TASK on r2SCAN geometries run on ZnSe:In (F-43m, N_In = 3.4×10²⁰ cm⁻³, 1.56% of Zn sites), periodic charge-neutral doping, pristine r2SCAN lattice constants, SOC not included (remark: not checked against measurements; its carriers are neither clearly free nor bound) finished: mean energy of the minority-spin In s level in the conduction band (above the valence band edge) = 3.66 eV, bottom of the minority-spin In s level in the conduction band (above the valence band edge) = 3.52 eV, top of the minority-spin In s level in the conduction band (above the valence band edge) = 3.75 eV, filling of the minority-spin In s level in the conduction band = 0.0 %, share on In of the minority-spin In s level in the conduction band = 31 %